DFT results

[DFT-LDA] CaMgP (I4/mmm), (100) surface, 10.2 Å film: γ_surf = 1.1 J m⁻²
[SG4] ZnTiZr4 (P4/mmm), (110) facet, 4.4 Å film (remark: doubtful: it includes the strain energy of another functional's geometry): γ_surf = 1.6 J m⁻²
[DFT-LDA] Al2BAs3 (Imm2), (010) facet, 11.4 Å film: γ_surf = 1.1 J m⁻²
[WC] InNiY (P-62m), (10-10) facet, 12.7 Å film (remark: doubtful: it includes the strain energy of another functional's geometry): γ_surf = 1.7 J m⁻²